| compound | space group | case | theory | remark | result | experiment |
|---|---|---|---|---|---|---|
| GeSi2O6 | C222 | +1% biaxial strain in the (001) plane, other dimensions held | PET-OMat-S (machine-learned potential) | - | elastic strain energy 2.252 meV atom⁻¹; average in-plane stress (tensile positive) 2.390 GPa | - |
| RbFe$_{2}$In$_{9}$ | Cmmm | - | GGA-PBE | - | E$_{form}$ 0.0 eV per atom | - |
| Ni7Ru | Fm-3m | - | AM05 | doubtful: it includes the strain energy of another functional's geometry | E$_{form}$ 0.1 eV per atom | - |
| Rb2SiF6 | Fm-3m | -0.5% uniaxial strain along [111] | GGA-PBEsol | - | length of lattice vector a 8.400 Å; calculated density 3.507 g/cm^3; average nearest-neighbor distance ⟨d$_{NN}$⟩ 1.989 Å; minimum first-shell coordination distance d$_{min}$ of Rb 2.990 Å; maximum first-shell bond length around rubidium 3.002 Å; average lateral strain 0.135 % | unstrained Rb2SiF6 (Fm-3m): density 3.332 g/cm³; unstrained Rb2SiF6 (K2PtCl6 type, Fm-3m): a = 8.45 Å |